compound  symmetry  theory  result
PdCo₂Hf₃  P4/mmm  DFT (r2SCAN)  minimum Hf–Co interatomic distance 2.75 Å; minimum Hf–Pd interatomic distance 2.87 Å
VAl₃Mg₂S₈  R-3m  DFT (r2SCAN)  minimum Mg–S interatomic distance 2.42 Å; minimum Al–S interatomic distance 2.43 Å; minimum V–S interatomic distance 2.46 Å
Ni3Ge  Fm-3m  DFT (r2SCAN)  minimum Ni–Ge interatomic distance 2.43 Å; dNN(Ni–Ni) 2.43 Å
FeMgSr₂O₆  Fm-3m  r2SCAN+U  minimum Fe–O interatomic distance 1.84 Å; minimum Mg–O interatomic distance 2.03 Å; minimum Sr–O interatomic distance 2.74 Å
Ta3CS3  P21/m  DFT (r2SCAN)  minimum Ta–C interatomic distance 2.19 Å; minimum Ta–S interatomic distance 2.43 Å
NpTlRb₂O₆  I4/mmm  DFT (r2SCAN)  minimum Np–O interatomic distance 1.93 Å; minimum Tl–O interatomic distance 2.02 Å; minimum Rb–O interatomic distance 3.07 Å
Sn3IrS8  R-3m  r2SCAN+rVV10  minimum Ir–S interatomic distance 2.38 Å; minimum Sn–S interatomic distance 2.56 Å
Ga₂Mg₂Y  I4/mmm  DFT (r2SCAN)  dNN(Ga–Ga) 2.40 Å; minimum Mg–Ga interatomic distance 2.74 Å; minimum Y–Ga interatomic distance 3.24 Å
Al₄AuCu₃Sr₂  P-4m2  DFT (r2SCAN)  minimum Au–Al interatomic distance 2.54 Å; minimum Cu–Al interatomic distance 2.54 Å; minimum Sr–Cu interatomic distance 3.32 Å
Ca2Ni3CuAs4  P-4m2  DFT (r2SCAN)  minimum Ni–As interatomic distance 2.34 Å; minimum Cu–As interatomic distance 2.45 Å; minimum Ca–As interatomic distance 3.12 Å
SrBa₂Li₄As₄  Immm  DFT (r2SCAN)  dNN(As–As) 2.51 Å; dNN(Li–Li) 2.73 Å; minimum Li–As interatomic distance 2.78 Å; minimum Sr–As interatomic distance 3.21 Å; minimum Li–Ba interatomic distance 3.25 Å
IrFe₃Sc₂  R-3m  DFT (r2SCAN)  dNN(Fe–Fe) 2.50 Å; minimum Fe–Ir interatomic distance 2.56 Å; minimum Sc–Ir interatomic distance 2.93 Å
In₃RhMg₃  C2/m  DFT (r2SCAN)  minimum Mg–Rh interatomic distance 2.67 Å; minimum Rh–In interatomic distance 2.71 Å; minimum Mg–In interatomic distance 2.84 Å
GaZrSc  Fmmm  DFT (r2SCAN)  dNN(Ga–Ga) 2.79 Å; minimum Sc–Ga interatomic distance 2.84 Å; minimum Zr–Ga interatomic distance 2.92 Å
SnPd₂Y₂  Cmmm  DFT (r2SCAN)  dNN(Pd–Pd) 2.74 Å; minimum Pd–Sn interatomic distance 2.77 Å; minimum Y–Pd interatomic distance 2.92 Å
AuPdCaBa  R3m  DFT (r2SCAN)  minimum Ca–Pd interatomic distance 2.92 Å; minimum Ca–Au interatomic distance 2.96 Å; minimum Ba–Pd interatomic distance 3.39 Å
Ce3Pt3InSn2  Amm2  DFT (r2SCAN)  minimum Pt–Sn interatomic distance 2.80 Å; minimum Pt–In interatomic distance 2.84 Å; minimum Ce–Pt interatomic distance 3.08 Å
GaFeV₄C₂  P-6m2  DFT (r2SCAN)  minimum V–C interatomic distance 2.01 Å; minimum V–Fe interatomic distance 2.62 Å; minimum V–Ga interatomic distance 2.68 Å
silicon disulfide  Pna2₁  DFT (r2SCAN)  minimum Si–S interatomic distance 2.13 Å
Nb₄Ta₅Hf  P4/mmm  DFT (r2SCAN)  minimum Ta–Nb interatomic distance 2.81 Å; minimum Hf–Ta interatomic distance 3.01 Å
Ti2RhAu6  C2/m  DFT (r2SCAN)  minimum Ti–Rh interatomic distance 2.67 Å; dNN(Au–Au) 2.71 Å; minimum Ti–Au interatomic distance 2.76 Å
MgAgSn2  P4/mmm  DFT (r2SCAN)  minimum Ag–Sn interatomic distance 3.14 Å; minimum Mg–Sn interatomic distance 3.14 Å
Co₂Sc₆Si  Immm  DFT (r2SCAN)  dNN(Co–Co) 2.17 Å; minimum Sc–Co interatomic distance 2.47 Å; minimum Sc–Si interatomic distance 2.77 Å
SnCoCdO₄  Imma  r2SCAN+U  minimum Sn–O interatomic distance 2.04 Å; minimum Co–O interatomic distance 2.10 Å; minimum Cd–O interatomic distance 2.16 Å